* H_i defect in amorphous In-Si oxide, cation ratio In:Si = 5:1, site-averaged: HSE06 (relaxed in HSE06) (remark: a learned potential made the glass; probably too shallow; leaves out levels buried in the valence band, so may be too shallow) occupied KS level of H measured from the conduction-band minimum, q = -1 -2.06 eV